Computed values

Q: What does LAK on r2SCAN+rVV10 geometries give for γ-InSe (R3m) with P on 2% of the Se sites (3.4×10²⁰ cm⁻³) (bulk layered crystal, periodic array of neutral dopants, site beside 3 In (in its layer's lower half, along z), at the undoped r2SCAN+rVV10 lattice, site symmetry 3m, no spin-orbit coupling) (remark: not checked against measurements; another form is close in energy, and other methods may prefer it)?
A: The dopant scattering potential for holes (rms matrix element times cell volume, between states 0.62 Å⁻¹ apart and 0.27 eV from the band edge) is 240 eV Å³.

Q: What does HSE06 on r2SCAN geometries give for F-43m SiGe containing 7.3×10²⁰ cm⁻³ of Zn_Si defects (3.12% of Si sites) (ordered alloy, periodically repeated neutral dopants, lattice constants fixed at the undoped r2SCAN values, no SOC) (remark: not checked against measurements)?
A: The dopant scattering potential for holes (rms matrix element times cell volume, between states 0.57 Å⁻¹ apart and 0.34 eV from the band edge) is 170 eV Å³.

Task: estimate the r²SCAN result for Cd-doped GaAlAs2 (P-4m2, 1.4×10²¹ cm⁻³, 12.5% of Al sites substituted) (ordered alloy, periodically repeated neutral dopants, lattice constants fixed at the undoped r2SCAN values, no SOC) (remark: not checked against measurements).
Answer: dopant scattering potential for holes (rms matrix element times cell volume, between states 0.78 Å⁻¹ apart and 0.23 eV from the band edge) 110 eV Å³